Simulation summary

We ran r2SCAN on a Si interstitial in CoNi7Si8 (P-1) and found that its difference in total cell magnetic moment (with minus without one interstitial Si atom) is 0.00 μ_B.

When the Si interstitial in Ca4Pd3Cu (Pmm2) is calculated with r2SCAN, the difference in total cell magnetic moment (with minus without one interstitial Si atom) is 0.00 μ_B.